Calculated properties

Co5Si2B (space group I4/mcm), dilute Mg solute
functional: r2SCAN
magnesium heat of solution: 0.87 eV
ΔH_sol(Mg) at saturation: 1.18 eV
relaxation volume of the Mg solute: 4.5 Å^3